Computed values

| Crystal | Symmetry | Case | expt. | Functional | Remark | Computed energy gap [eV] |
|---|---|---|---|---|---|---|
| Cu | Fm-3m | +5.4% shear strain between [001] and [110] | unstrained Cu (Fm-3m): band gap = 0 eV (a metal, no gap) | vdW-DF2 | - | 0.00 |
| SiSe2 | I-42d | at 3 GPa | SiSe2 (phase not stated) at ambient pressure: band gap = 2.4 eV | DD-RSH-CAM | - | 3.18 |
| rock-salt MgSe | - | under uniaxial strain of +2.4% in the [001] direction, other dimensions fixed | unstrained MgSe (zinc blende, F-43m): band gap = 4.05 eV (300 K) | GLLB-SC | - | 3.78 |
| rhombohedral ordered Sc0.5Al0.5N | R-3m | under 16 GPa pressure | - | DD-r²SCANH | - | 1.86 |
| orthorhombic Sr2PdO3 | Immm | - | - | HSE | - | 2.07 |
| orthorhombic Lu4Se3O4 | Amm2 | - | - | PBEsol0 | doubtful: the k-mesh, or the interpolation on it, may be too coarse | 2.58 |
| Al3B2P3As2 | R3m | +0.75% biaxial strain in the (0001) plane | - | HSEsol | - | 1.11 |
| monoclinic Rb2YSbTe4 | P2/m | with the lattice vectors of K2YSbTe4 | - | HSE | - | 1.73 |